| crystal | space group | case | method | theoretical height of the onset of absorption above the band gap [eV] | refractive index at 589 nm | birefringence at 589 nm |
|---|---|---|---|---|---|---|
| W15Te6Se10S14 | P-6, hexagonal | gap: HSE06, wavelength: 589, thickness: 500 | an independent-particle absorption spectrum (r2SCAN+rVV10, shifted to HSE06's gap) | 0.14 | 4.04 | 1.198 |